1. potassium trifluoroargentate(II) (Pnma), (1 0 0) surface plane, 12.3 Å thick layer: r2SCAN-L E_vac − EF 6.14 eV
2. Sc4BBr3Cl2 (C2/m), (010) surface, 3.6 Å film: r2SCAN+SOC EA 2.72 eV
3. (0 0 1) RhNaF6 surface (Fm-3m), 8.3 Å thick layer: r2SCAN mean nearest-neighbour (NN) spacing 1.908 Å, slab thickness between the outermost nuclei 8.013 Å, min. internuclear distance 1.812 Å
4. Al3GaP2As2 (P-4m2), aluminum-site germanium (Ge_Al) (next to 4 As), site fraction 1/12: HSE06 theoretical largest Eg near the Fermi energy 1.471 eV, theoretical highest occupied to lowest unoccupied eigenvalue gap 0.000 eV
5. (11-20) InTi4SbN2 surface (P-6m2), 4.7 Å thick layer: r2SCAN density of states N(E) averaged over approximately EF ± 0.2 eV 0.557 states/eV per atom
6. (11-20) Ru2Mo4NbTi surface (R-3m), 4.4 Å thick layer: HISS (remark: doubtful: it includes the strain energy of another functional's geometry) surface formation energy 2.62 J m⁻²
7. PbGe2Se2Te (Cm): PBEsol lattice constant a 7.253 Å, unit cell dimension b 4.121 Å, cell parameter along the c axis 10.22 Å, ρ 6.934 g/cm^3, mean nearest-neighbour (NN) spacing 2.750 Å, average distance d_avg from Pb to the 6 nearest atoms 3.116 Å
8. bismuth tellurochloride (P6_3mc), 2D form, 3-layer: PBEsol (remark: doubtful) VBM depth below vacuum 4.39 eV
9. Al3InZn4Sr2 (P-4m2), neutral strontium interstitial (Sr_i), supercell size: 30 atoms: HISS density of states N(E) averaged over approximately EF ± 0.4 eV 0.305 states/eV per atom
10. AuSn, slab cut parallel to the (110) plane, thickness ~15 Å, Al replacing the outermost Sn atoms: HLE17 (remark: doubtful) E_vac − EF 5.30 eV
11. AlGa2Ca4 (R-3m), neutral calcium vacancy (V_Ca) (11-fold site), vs. pure elements, 28 atoms/cell: PET-OMAD-S (machine-learned potential) defect formation energy 1.31 eV
12. HgCN2 (P21/c), Sb substituting for Hg, 1 in 8: rVV10 lattice constant a 5.426 Å, unit cell dimension b 7.320 Å, cell parameter along the c axis 6.928 Å, relative variation of the volume per atom -0.256 %
13. Sc2In3La3O12 (R3): r2SCAN electron effective mass 0.45 m_0
14. Rh2CsAs2 (I4/mmm): r2SCAN V/N 24.0 Å³/atom
15. Au6PdBa2Si (R-3m), neutral barium interstitial (Ba_i), vs. pure elements, 30 atoms/cell: r2SCAN-L (remark: doubtful: it includes the strain energy of another functional's geometry) defect formation energy 0.32 eV
16. VTa4HfC4 (P2/m), neutral carbon interstitial (C_i), supercell size: 30 atoms: r2SCAN+SOC density of states N(E) averaged over approximately EF ± 0.4 eV 0.371 states/eV per atom
17. SrB6 (Pm-3m), (110) surface, 5.9 Å film: PET-MAD-S 1.6+D3(BJ) (machine-learned potential) surface formation energy 3.48 J m⁻²
18. ordered PtS0.75Te1.25 (P3m1), neutral sulfur vacancy (V_S) (site 2 of 3), supercell size: 36 atoms: rVV10 density of states N(E) averaged over approximately EF ± 0.4 eV 0.422 states/eV per atom
19. LuPdAs (P31m): HSE06 theoretical highest occupied to lowest unoccupied eigenvalue gap 0.054 eV
20. (11-20) Ru7Mo surface (P-6m2), 4.1 Å thick layer: PBEsol E_vac − EF 4.46 eV
21. (1 0 0) Ni2Pt3Co surface (C2/m), 12.9 Å thick layer: LDA E_vac − EF 5.43 eV
22. RuK2Br6 (C2/m): vdW-DF (remark: doubtful: it includes the strain energy of another functional's geometry) formation energy -1.29 eV per atom
23. (11-20) CuPdLa2Ge2 surface (P-6m2), 6.4 Å thick layer: LDA (remark: doubtful: it includes the strain energy of another functional's geometry) surface formation energy 1.41 J m⁻²
24. SnSi6CGe6 (P1), neutral germanium vacancy (V_Ge) (site 6 of 6), supercell size: 28 atoms: r2SCAN density of states N(E) averaged over approximately EF ± 0.4 eV 0.180 states/eV per atom